Al2As2BSb (No. 8) / GGA-PBE / ρ_calc 4.251 g/cm^3 / mean nearest-neighbor separation 2.284 angstrom / unit-cell edge length a 13.14 angstrom / b-axis length 3.905 angstrom / unit-cell parameter c 5.661 angstrom / cell angle beta (conventional cell) 115.2 °
orthorhombic platinum silicide / PBEsol+SOC / mean density of states in a window of roughly ±0.4 eV centred on EF 0.265 states/eV per atom
ordered W0.5Mo0.5Ge0.75Si1.25 (No. 6) / GGA-PBEsol / unit-cell edge length a 4.585 angstrom / b-axis length 4.578 angstrom / unit-cell parameter c 7.935 angstrom / ρ_calc 9.152 g/cm^3 / mean nearest-neighbor separation 2.597 angstrom / cell angle beta (conventional cell) 90.14 °
1T-hafnium diselenide / PBE+D3(BJ) / average volume per atom 24.3 Å^3/atom